DFT results

DFT-LDA gives the SnS-type monolayer PbSnSe2 with Sn and Se in the upper half and Pb and Se in the lower half (relaxed from a polar start) (remark: not checked against measurements; it has no polar well) a lattice constant along the armchair (AC) axis of 4.244 Å, a lattice parameter (zigzag) of 4.243 Å, a thickness from atomic positions (z_max − z_min) of 2.76 Å, a cation off-centering along the armchair direction of 0.031 Å and an electrostatic potential step ΔV (upper minus lower vacuum) of -0.470 V.

DFT-LDA gives an SnS-type monolayer of PbSnSSe (Sn and Se above, Pb and S below) (relaxed from a polar start) (remark: not checked against measurements; it has no polar well) a lattice constant along the armchair (AC) axis of 4.163 Å, a lattice parameter (zigzag) of 4.164 Å, a thickness from atomic positions (z_max − z_min) of 2.74 Å, a cation off-centering along the armchair direction of -0.002 Å and an electrostatic potential step ΔV (upper minus lower vacuum) of -0.610 V.